Computed values

Calculations on a neutral Ru antisite on the Au site (Ru_Au) in Y3RuAu2 (P4/mmm) (24 atoms/cell) with DFT-r2SCAN yield a density of states within about 0.4 eV of the Fermi level of 0.493 states/eV per atom.